{"formula": "α-Al2O3", "case": "W(i), spin magnetic moments of 0 and 1 μB in charge states +4 and +3, respectively", "xc": "HISS", "remark": "the same atoms are lower as another defect; a lower electronic state was found; one charge is never the lowest (negative U); the spin is unsure; it has rearranged away from the named sites; such values missed their lab check", "vertical emission energy for radiative electron capture at charge state +4 [eV]": 4.60, "vertical photoionisation energy for electron release from charge state +3 [eV]": 7.11, "vertical emission energy for radiative hole capture at charge state +3 [eV]": 2.33, "optical ionization energy (vertical) for hole detrapping from charge +4 [eV]": 4.85}
{"formula": "wurtzite GaN", "sg": "P63mc", "case": "Ge on Ga's site next to Li on Ga's site, net spin 2 μB at charge +1 and 1 μB at charge 0", "xc": "HSE06", "remark": "such energies were too low in their lab check", "vertical emission energy for radiative electron capture at charge state +1 [eV]": 2.30, "optical ionization energy (vertical) for hole detrapping from charge +1 [eV]": 0.91}
{"formula": "m-ZrO2", "case": "N(O), O site type: 3 × Zr at mean 2.09 Å, spin polarization 1 μB at q = +4 and 0 μB at q = +3, metastable minimum used for q = +3", "xc": "HSE06", "remark": "it has rearranged away from the named sites; one charge is never the lowest (negative U); such energies were too low in their lab check", "vertical emission energy for radiative electron capture at charge state +4 [eV]": 1.67, "vertical photoionisation energy for electron release from charge state +3 [eV]": 5.19}
{"formula": "monoclinic HfO2", "sg": "P21/c", "case": "Ca(Hf)–V(O) complex, O site type: 3 × Hf at mean 2.08 Å, spin polarization 0 μB at q = +2 and 1 μB at q = +1, metastable minimum used for q = +1", "xc": "r²SCAN", "remark": "one charge is never the lowest (negative U); such energies were too low in their lab check", "vertical emission energy for radiative electron capture at charge state +2 [eV]": 0.59}
{"formula": "rhombohedral LaAlO3", "case": "Co(Al), spin magnetic moments of 1 and 0 μB in charge states +1 and 0, respectively", "xc": "HSE06", "remark": "such energies were too low in their lab check", "vertical emission energy for radiative electron capture at charge state +1 [eV]": 3.70, "vertical photoionisation energy for electron release from charge state 0 [eV]": 5.29, "vertical emission energy for radiative hole capture at charge state 0 [eV]": 0.17, "optical ionization energy (vertical) for hole detrapping from charge +1 [eV]": 1.77}
{"formula": "Si2N2O", "sg": "Cmc21", "case": "Mn(Si), spin magnetic moments of 3 and 4 μB in charge states 0 and -1, respectively", "xc": "DD-r²SCAN", "remark": "such values missed their lab check", "vertical emission energy for radiative electron capture at charge state 0 [eV]": 4.41, "vertical photoionisation energy for electron release from charge state -1 [eV]": 6.42, "vertical emission energy for radiative hole capture at charge state -1 [eV]": 1.63, "optical ionization energy (vertical) for hole detrapping from charge 0 [eV]": 3.63}
{"formula": "α-quartz SiO2", "sg": "P3221", "case": "F on O's site next to a vacancy of O, net spin 1 μB at charge +2 and 0 μB at charge +1, in a metastable form at charge +2", "xc": "HSE06", "remark": "one charge is never the lowest (negative U); the pair isn't bound at some charges; such energies were too low in their lab check", "vertical emission energy for radiative electron capture at charge state +2 [eV]": 5.05, "optical ionization energy (vertical) for hole detrapping from charge +2 [eV]": 2.77}
{"formula": "4H-SiC", "sg": "P63mc", "case": "Si on C's site next to interstitial O, on the hexagonal site of C, net spin 1 μB at charge -1 and 0 μB at charge -2", "xc": "HISS", "remark": "one charge is never the lowest (negative U); such values missed their lab check", "vertical emission energy for radiative electron capture at charge state -1 [eV]": 0.16, "vertical photoionisation energy for electron release from charge state -2 [eV]": 1.92, "vertical emission energy for radiative hole capture at charge state -2 [eV]": 1.76, "optical ionization energy (vertical) for hole detrapping from charge -1 [eV]": 3.52}
{"formula": "HfZrO4", "sg": "Pc", "case": "V(O)–V(O) complex, two O sites: 2 Hf + 1 Zr at d̄ = 2.11 Å, and 2 Hf + 2 Zr at d̄ = 2.19 Å, M = 1 μB (q = -1), 0 μB (q = -2), metastable at q = -1", "xc": "r²SCAN", "remark": "one charge is never the lowest (negative U); the host also self-traps holes; such energies were too low in their lab check", "vertical emission energy for radiative hole capture at charge state -2 [eV]": 3.36}
{"formula": "InGaZnO4", "sg": "P2/m", "case": "Al on Zn's site next to a vacancy of Zn, with its cations ordered, net spin 1 μB at charge +2 and 0 μB at charge +1", "xc": "HISS", "remark": "one charge is never the lowest (negative U); such values missed their lab check", "vertical emission energy for radiative electron capture at charge state +2 [eV]": 0.76, "vertical photoionisation energy for electron release from charge state +1 [eV]": 4.04, "optical ionization energy (vertical) for hole detrapping from charge +2 [eV]": 3.29}
{"formula": "diamond-cubic Ge", "sg": "Fd-3m", "case": "N(Ge)–Sn(Ge) complex, spin magnetic moments of 0 and 1 μB in charge states +1 and 0, respectively", "xc": "r²SCAN", "remark": "depends on the cell's size; such energies were too low in their lab check", "vertical emission energy for radiative electron capture at charge state +1 [eV]": 0.31, "vertical photoionisation energy for electron release from charge state 0 [eV]": 0.37, "vertical emission energy for radiative hole capture at charge state 0 [eV]": 0.08, "optical ionization energy (vertical) for hole detrapping from charge +1 [eV]": 0.13}
{"formula": "anatase TiO2", "sg": "I41/amd", "case": "Cr(Ti), spin magnetic moments of 2 and 3 μB in charge states 0 and -1, respectively", "xc": "HSE06", "remark": "the host also self-traps holes; such energies were too low in their lab check", "vertical emission energy for radiative hole capture at charge state -1 [eV]": 0.78, "optical ionization energy (vertical) for hole detrapping from charge 0 [eV]": 2.98}
{"formula": "h-BN", "sg": "P63/mmc", "case": "Be(B), spin magnetic moments of 1 and 0 μB in charge states 0 and -1, respectively", "xc": "HISS", "remark": "such values missed their lab check", "vertical emission energy for radiative electron capture at charge state 0 [eV]": 4.66, "vertical photoionisation energy for electron release from charge state -1 [eV]": 5.71, "vertical emission energy for radiative hole capture at charge state -1 [eV]": 0.55, "optical ionization energy (vertical) for hole detrapping from charge 0 [eV]": 1.60}
{"formula": "zinc-blende ZnTe", "case": "V(Zn), spin magnetic moments of 1 and 0 μB in charge states -1 and -2, respectively", "xc": "r²SCAN", "remark": "depends on the cell's size; such energies were too low in their lab check", "vertical emission energy for radiative electron capture at charge state -1 [eV]": 1.38, "vertical photoionisation energy for electron release from charge state -2 [eV]": 1.52, "vertical emission energy for radiative hole capture at charge state -2 [eV]": 0.29, "optical ionization energy (vertical) for hole detrapping from charge -1 [eV]": 0.42}
{"formula": "β-Ga2O3", "sg": "C2/m", "case": "Fe(Ga)–H(i) complex, Ga site type: 6 × O at mean 2.00 Å, spin polarization 5 μB at q = +1 and 4 μB at q = 0, metastable minimum used for q = +1", "xc": "DD-r²SCAN", "remark": "such values missed their lab check", "vertical emission energy for radiative electron capture at charge state +1 [eV]": 0.64, "vertical photoionisation energy for electron release from charge state 0 [eV]": 2.76}
{"formula": "w-AlN", "case": "Au(Al), spin magnetic moments of 2 and 1 μB in charge states 0 and -1, respectively", "xc": "HISS", "remark": "such values missed their lab check", "vertical emission energy for radiative electron capture at charge state 0 [eV]": 3.65, "vertical photoionisation energy for electron release from charge state -1 [eV]": 4.83, "vertical emission energy for radiative hole capture at charge state -1 [eV]": 1.79, "optical ionization energy (vertical) for hole detrapping from charge 0 [eV]": 2.97}
{"formula": "rutile SnO2", "case": "Zn(Sn), spin magnetic moments of 2 and 1 μB in charge states 0 and -1, respectively", "xc": "r²SCAN", "remark": "the same atoms are lower as another defect; such energies were too low in their lab check", "vertical emission energy for radiative electron capture at charge state 0 [eV]": 1.25, "optical ionization energy (vertical) for hole detrapping from charge 0 [eV]": 0.53}
{"formula": "antiferrodistortive SrTiO3", "case": "Mg(Ti), spin magnetic moments of 1 and 0 μB in charge states -1 and -2, respectively", "xc": "HISS", "remark": "one charge is never the lowest (negative U); depends on the cell's size; may include a distortion of the host itself; such values missed their lab check", "vertical emission energy for radiative electron capture at charge state -1 [eV]": 1.85, "optical ionization energy (vertical) for hole detrapping from charge -1 [eV]": 2.21}
{"formula": "rutile GeO2", "sg": "P42/mnm", "case": "V(Ge), spin magnetic moments of 1 and 0 μB in charge states -3 and -4, respectively", "xc": "HSE06", "remark": "such energies were too low in their lab check", "vertical emission energy for radiative electron capture at charge state -3 [eV]": 0.21, "vertical photoionisation energy for electron release from charge state -4 [eV]": 2.71, "vertical emission energy for radiative hole capture at charge state -4 [eV]": 1.06, "optical ionization energy (vertical) for hole detrapping from charge -3 [eV]": 3.56}
{"formula": "zinc-blende GaP", "case": "Rh(Ga), spin magnetic moments of 3 and 2 μB in charge states -1 and -2, respectively", "xc": "DD-r²SCAN", "remark": "such values missed their lab check", "vertical emission energy for radiative electron capture at charge state -1 [eV]": 0.33, "vertical photoionisation energy for electron release from charge state -2 [eV]": 0.72, "vertical emission energy for radiative hole capture at charge state -2 [eV]": 1.64, "optical ionization energy (vertical) for hole detrapping from charge -1 [eV]": 2.02}
{"formula": "β-Si3N4", "sg": "P63/m", "case": "C(Si)–Ti(Si) complex, net magnetization 1 μB (q = -1), 0 μB (q = -2), metastable geometry for q = -1", "xc": "HSE06", "remark": "the spin is unsure; a lower electronic state was found; such energies were too low in their lab check", "vertical emission energy for radiative electron capture at charge state -1 [eV]": 1.07, "vertical photoionisation energy for electron release from charge state -2 [eV]": 3.77, "vertical emission energy for radiative hole capture at charge state -2 [eV]": 2.00, "optical ionization energy (vertical) for hole detrapping from charge -1 [eV]": 4.70}
{"formula": "cubic BAs", "case": "Ni(B), spin magnetic moments of 2 and 1 μB in charge states -1 and -2, respectively", "xc": "HSE06", "remark": "such energies were too low in their lab check", "vertical emission energy for radiative electron capture at charge state -1 [eV]": 0.07, "vertical photoionisation energy for electron release from charge state -2 [eV]": 0.35, "vertical emission energy for radiative hole capture at charge state -2 [eV]": 1.47, "optical ionization energy (vertical) for hole detrapping from charge -1 [eV]": 1.75}
{"formula": "zinc-blende GaAs", "sg": "F-43m", "case": "Ga on As's site, net spin 1 μB at charge -1 and 0 μB at charge -2", "xc": "DD-r²SCAN", "remark": "such values missed their lab check", "vertical emission energy for radiative electron capture at charge state -1 [eV]": 0.37, "vertical photoionisation energy for electron release from charge state -2 [eV]": 0.79, "vertical emission energy for radiative hole capture at charge state -2 [eV]": 0.56, "optical ionization energy (vertical) for hole detrapping from charge -1 [eV]": 0.98}
{"formula": "MgO", "sg": "Fm-3m", "case": "Pt on Mg's site, net spin 2 μB at charge 0 and 1 μB at charge -1", "xc": "DD-r²SCAN", "remark": "such values missed their lab check", "vertical emission energy for radiative electron capture at charge state 0 [eV]": 1.00, "vertical photoionisation energy for electron release from charge state -1 [eV]": 4.16, "vertical emission energy for radiative hole capture at charge state -1 [eV]": 4.47, "optical ionization energy (vertical) for hole detrapping from charge 0 [eV]": 7.63}